[ωB97X-D3(BJ)] gaseous Mo(EtCp)(CO)2(NO), name: dicarbonyl(ethylcyclopentadienyl)(nitrosyl)molybdenum: Hirshfeld partial charge on molybdenum = 0.35 e, net Hirshfeld charge on the ethylcyclopentadienyl (EtCp) ligand = 0.00 e, net Hirshfeld charge of each carbonyl (CO) ligand = -0.08 e, Hirshfeld charge on the nitrosyl ligand = -0.20 e
[PBE0-D3(BJ)] gas-phase reaction Mg(NEt2)2 + NH3 → Mg(NH2)(NEt2) + HNEt2 (remark: not checked against measurements): ΔH_298K for the reaction = 7.9 kJ/mol, entropy of reaction at 298 K and 1 bar = 38 J/(mol K)
[r²SCAN-D4//ωB97X-D3(BJ)] gas-phase dissociative electron attachment e⁻ + Hf(NMe2)2(OH)2 → Hf(NMe2)(OH)2 + NMe2⁻ (remark: not checked against measurements): thermodynamic threshold (T = 0 K) = 3.29 eV
[r²SCAN with a full core hole] amorphous phase of In-Ga-Zn-O with 2:1:2 cation stoichiometry, O atom (neighbours Ga at 1.92 Å (which has 5 O), Zn at 2.00 Å (4 O), In at 2.04 Å (5 O)), non-defective cell, melt-quench realization 2, spectrum broadened by 1 eV, photon energies calibrated using the experimental ZnO peak (remark: not checked against measurements; a learned potential made the glass): O K-edge XAS peak cross-section (1st of 5 peaks) = 1.18 Mb, O K-edge absorption cross section at the 2nd of 5 peaks = 0.48 Mb, oxygen K-edge X-ray absorption cross section at peak 3 of 5 = 0.50 Mb, O K-edge NEXAFS peak height (absolute cross section, 4th of 5 peaks) = 0.52 Mb, O K-edge NEXAFS peak height (absolute cross section, 5th of 5 peaks) = 0.51 Mb